Computed values

compound; symmetry; system; theory; remark; result
InScO3; C2/m; -; DFT (LDA); -; mean atomic volume 12.3 Å³ per atom
hcp Li; -; (11-20)-plane biaxial strain: +3.6%; DFT (r2SCAN); -; "density of states within about 0.2 eV of the Fermi energy 0.456 states/eV per atom; mean Fermi speed 8.800 10⁵ m/s; strain energy Es 4.116 meV per atom; ⟨σ∥⟩ (tension positive) 0.837 GPa"
WMoN2; Pmm2; -; vdW-DF-cx; -; "density of states within about 0.2 eV of the Fermi energy 0.520 states/eV per atom; mean Fermi speed 5.524 10⁵ m/s"
PbSiCSn; -; sheet; DFT (r2SCAN); -; calculated Eg 0.00 eV
Mo5ZrN6; C2/m, No. 12; (001)-plane biaxial strain: +0.8%; DFT (r2SCAN); -; mean atomic volume 10.5 Å³ per atom
Ti2CaSrO6; P4/mmm, No. 123; -; DFT-PBE; -; electron band mass 0.54 mₑ
PtMnAs; F-43m, No. 216; spin-polarized, FM; DFT-PBE; doubtful: it includes the strain energy of another functional's geometry; E_form -0.27 eV atom⁻¹
Pt3Fe2; I4/mmm, No. 139; -; DFT-PBE; -; E_form -0.23 eV atom⁻¹
MgCdBr4; -; sheet; DFT-PBEsol; -; "mean nearest-neighbour (NN) spacing 2.693 angstrom; height difference Δz between the highest and lowest atoms 3.101 angstrom; lattice parameter along the a axis 3.887 angstrom; b-axis length 6.754 angstrom; mean bond length between the Br site and its 3 nearest neighbours 2.723 angstrom"
wurtzite ZnS; P63mc; started as wurtzite; MACE-MPA-0 (machine-learned potential); -; energy difference ΔE with respect to the R3m phase 3.35 meV per atom
Cd2Cu2N; P4/mmm, No. 123; -; DFT-PBEsol; -; E_form 0.35 eV atom⁻¹
ReWS3Se; P3m1, No. 156; -; PBE+D3(BJ); -; E_form -0.59 eV atom⁻¹